DFT results

Co, (110)-oriented film, about 9 Å thick
functional: LDA
near-Fermi-level density of states (DOS, window half-width ≈ 0.2 eV): 1.181 states/eV per atom
spin polarization ratio near the Fermi energy: -67.56 %
maximum local spin moment: 1.801 μB

Co2GaAl (P4/mmm)
functional: revPBE
near-Fermi-level density of states (DOS, window half-width ≈ 0.2 eV): 0.502 states/eV per atom
avg. Fermi velocity v$_F$: 2.559 10⁵ m/s

Hf$_3$Co$_2$Ge$_3$(001) (Cmcm), 19.7 Å film
functional: PBEsol
near-Fermi-level density of states (DOS, window half-width ≈ 0.2 eV): 0.709 states/eV per atom

beta-WP$_2$(010), 16.7 Å film
functional: revPBE
near-Fermi-level density of states (DOS, window half-width ≈ 0.2 eV): 0.310 states/eV per atom

TiSn$_2$SSe$_5$ (Cm), 2D sheet, 2 layers
functional: LDA
near-Fermi-level density of states (DOS, window half-width ≈ 0.2 eV): 0.263 states/eV per atom

HfZr$_2$CN$_2$(010) (Imm2), 9.1 Å film
functional: PBEsol
near-Fermi-level density of states (DOS, window half-width ≈ 0.2 eV): 0.219 states/eV per atom

hexagonal NiSe(10-10) (P6$_3$/mmc), 12.6 Å film
functional: PBEsol
near-Fermi-level density of states (DOS, window half-width ≈ 0.2 eV): 0.667 states/eV per atom

FeB-type TiSi (Pnma)
functional: PBEsol
near-Fermi-level density of states (DOS, window half-width ≈ 0.2 eV): 0.288 states/eV per atom

TiNiGeSi(100) (Pmn2$_1$), 3.8 Å film
functional: r2SCAN
near-Fermi-level density of states (DOS, window half-width ≈ 0.2 eV): 0.507 states/eV per atom

Ca$_2$Au$_2$Pb(100) (P4/mbm), 11.7 Å film
functional: PBE+D3(BJ)
remark: doubtful
near-Fermi-level density of states (DOS, window half-width ≈ 0.2 eV): 0.489 states/eV per atom

NbRu$_2$Al (P4/mmm)
functional: PBEsol
near-Fermi-level density of states (DOS, window half-width ≈ 0.2 eV): 0.310 states/eV per atom

TaSTe (R3m), 2D sheet, 1 layer
functional: r2SCAN+rVV10
near-Fermi-level density of states (DOS, window half-width ≈ 0.2 eV): 0.948 states/eV per atom